Computed values

With DFT (PBEsol), we obtain for Mn (Im-3m) (remark: not the ground state) a density of electronic states g(E) within roughly 0.2 eV on either side of the Fermi level of 2.082 states/eV per atom, a ⟨vF⟩ of 2.600 10⁵ m/s, a spin polarization near EF of 51.54 % and a highest spin moment of any atom of 0.815 μ_B. Measurements on Mn (γ) find an ordered moment of 2.3 μB (for Mn, antiferromagnetic state).
With WC, we obtain for PdHgPb4 (I422, No. 97) (-1% uniaxial strain parallel to [001]) a density of electronic states g(E) within roughly 0.2 eV on either side of the Fermi level of 0.407 states/eV per atom.